delafossite PdCoO2 [R-3m], +1.5% uniaxial strain along [0001], other dimensions held / LAK / mean density of states in a window of roughly ±0.2 eV centred on E_F: 0.135 states/eV per atom
triclinic ZnYScSSe3 [P1, triclinic], same cell size and shape as ZnScInSSe3 / DFT-PBEsol (remark: without LO-TO splitting) / ω_max(Γ): 345 cm⁻¹